Calculated properties

monoclinic AgSbBr4 [P2/m], two-dimensional (2D) nanosheet, 2-layer by DFT (LDA) => IP 6.24 eV
PtNiSi [I-4m2], (100) surface, 9.7 Å film by DFT (r2SCAN) (remark: doubtful: it includes the strain energy of another functional's geometry) => surface energy γ 1.62 J/m2
CsCl-type IrAl, neutral vacancy on the Al sublattice, supercell size: 32 atoms by DFT-PBEsol => mean radial displacement of the defect's first coordination shell (positive outward) 0.009 Å, greatest distance moved by any host atom 0.061 Å
monoclinic scandium aluminate [C2/m], (100)-oriented surface, 6.2 Å thick film by DFT-PBEsol => surface energy γ 0.58 J/m2
hexagonal Ta3AlC2 (tantalum aluminum carbide) [P63/mmc], neutral C antisite on the Al site, supercell size: 48 atoms by DFT (r2SCAN) => N(E) within ~0.4 eV of E_F 0.227 states/eV per atom
cubic intermetallic Fe6PtNi [Fm-3m], neutral vacancy on the Pt sublattice, supercell size: 32 atoms by DFT-PBE => mean radial displacement of the defect's first coordination shell (positive outward) -0.074 Å, greatest distance moved by any host atom 0.074 Å
monoclinic ordered Al0.75In0.25P0.5Sb0.5 [Cm], (010)-oriented surface, 8.4 Å thick film by PET-OMat-S+D3(BJ) (machine-learned potential) => surface energy γ 0.79 J/m2
trigonal Cu6SeS5 [P3m1], neutral vacancy on the Cu sublattice (site 1 of 6), supercell size: 36 atoms by DFT-PBE => N(E) within ~0.4 eV of E_F 0.367 states/eV per atom
silicon disulfide, (110) thin film, ~14 Å thick, outermost S replaced by Te by DFT-PBE => IP 5.79 eV
orthorhombic In3As2Sb [Imm2], (100)-oriented surface, 8.9 Å thick film by DFT-PBE => nearest-neighbor distance averaged over all atoms 2.697 Å, separation of the film's two opposite outermost atomic planes 7.600 Å, closest atom–atom distance 2.657 Å
monoclinic YInGaAlN4 [Cm] by DFT-PBEsol => ρ 5.404 g/cc, nearest-neighbor distance averaged over all atoms 1.975 Å, unit-cell parameter a 12.47 Å, lattice parameter b 3.396 Å, length of lattice vector c 5.800 Å, β (conventional cell) 116.9 deg
1T-TiSe2 [P-3m1], S substituting for Se, 1 in 18 by r2SCAN+D3(BJ) => unit-cell parameter a 3.528 Å, length of lattice vector c 6.027 Å, mean distance between the dopant and its 3 nearest neighbours 2.414 Å, volume change per atom -0.638 %
rhombohedral ordered In0.5Ga0.5As0.5Sb0.5 [R3m], (11-20)-oriented surface, 4.4 Å thick film by DFT-PBE => surface energy γ 0.26 J/m2
monoclinic ordered Cd0.8Zn0.2Se [Cm] by PET-OMAD-S (machine-learned potential) => enthalpy of formation -0.58 eV atom⁻¹
trigonal ordered Ti0.5Hf0.5Se2 [P-3m1], As atom occupying a Se lattice site (next to 3 Ti), 25% As substitution by WC => N(E) within ~0.4 eV of E_F 0.398 states/eV per atom
trigonal InGaAlAs3 (indium gallium aluminum arsenide) [P3m1], (11-20)-oriented surface, 8.3 Å thick film by r2SCAN+D3(BJ) (remark: doubtful: it includes the strain energy of another functional's geometry) => surface energy γ 0.77 J/m2
tetragonal Ge2Si [I4/mmm], two-dimensional (2D) nanosheet, 1 ML by DFT (LDA) => cleavage energy E_cl 0.84 J/m2
TiGa3 [Pm-3m], (111) surface, 9.1 Å film by DFT (r2SCAN) => N(E) within ~0.2 eV of E_F 0.320 states/eV per atom
W2S3Se [P-6m2] by GFN1-xTB (tight binding) => computed width of the largest electronic gap close to E_F 0.677 eV, computed ε(lowest unoccupied) − ε(highest occupied) 0.677 eV
tetragonal KLiTe (potassium lithium telluride) [P4/nmm], neutral Te self-interstitial, referenced to the elemental phases, 24 atoms per supercell, biaxial ε_∥ = +1.5% in (001) by DFT-PBEsol => E_form 1.48 eV
triclinic ScGaGeSiO7 [P1] by DFT (r2SCAN) => enthalpy of formation -2.65 eV atom⁻¹
tetragonal niobium phosphide [I41md], (110)-oriented surface, 8.3 Å thick film by DFT-PBE => surface energy γ 2.16 J/m2
monoclinic InGa5Se4S2 [Cm], two-dimensional (2D) nanosheet, 1 ML by PBE+D3(BJ) => nearest-neighbor distance averaged over all atoms 2.433 Å, thickness between the outermost atoms 5.079 Å, unit-cell parameter a 3.764 Å, lattice parameter b 19.53 Å
trigonal ordered Mg2Ge0.5Sn0.5O4 [P3m1], Zn atom occupying a Mg lattice site (site 2 of 2), 1-in-8 replacement by MACE-MPA-0+D3(BJ) (machine-learned potential) => substitutional energy 3.10 eV